DFT results

| Crystal | Symmetry | System | Functional | Remark | Result |
|---|---|---|---|---|---|
| MgZn7Se8 | F-43m | Co on Zn's site, an ordered alloy, on the 4b site with 4 Se neighbours at a mean 2.47 Å | r²SCAN with HSE06 band edges | this method missed its lab check on levels | ZPL for capture of a valence-band hole (initial charge state -1) 2.30 eV; relaxation energy E_rel (hole capture, initial charge -1) 0.18 eV; avg. phonon energy (h⁺ capture at q = -1) 23 meV; Huang–Rhys factor S (lower bound, hole capture, q = -1) 8.1; ΔE_b (classical, nonradiative hole capture, q = -1) 6.13 eV; luminescence band width at 300 K for capture of a hole by the defect with charge -1 0.24 eV |
| A-type lanthanum sesquioxide | - | point defect Fe_La | HSE06 | this method missed its lab check on levels | ZPL for capture of a valence-band hole (initial charge state -1) 3.12 eV; relaxation energy E_rel (hole capture, initial charge -1) 1.79 eV; avg. phonon energy (h⁺ capture at q = -1) 43 meV; Huang–Rhys factor S (lower bound, hole capture, q = -1) 41.9; ΔE_b (classical, nonradiative hole capture, q = -1) 0.25 eV; PL peak position for radiative hole capture by the -1 charge state 1.34 eV |
| luzonite Ga3AlAs4 | P-43m | Fe on Ga's site, an ordered alloy | DD-RSH-CAM | this method missed its lab check on levels | zero-phonon line for electron capture in charge state 0 1.40 eV; reorganization energy for electron capture by the q = 0 defect 0.11 eV; peak emission energy E_em for electron capture at charge 0 (if radiative) 1.29 eV; free-to-bound emission linewidth at 300 K (electron capture in charge state 0) 0.18 eV |
| β-carborundum | - | point defect B_Si | HSE06 | not checked against measurements | zero-phonon line for electron capture in charge state 0 1.88 eV; reorganization energy for electron capture by the q = 0 defect 0.94 eV; average phonon energy for electron capture in charge state 0 61 meV; lower-bound Huang-Rhys factor for capture of an electron by the defect with charge 0 15.3; configuration-coordinate crossing-point barrier for electron capture by the 0 charge state 0.24 eV; peak emission energy E_em for electron capture at charge 0 (if radiative) 0.94 eV |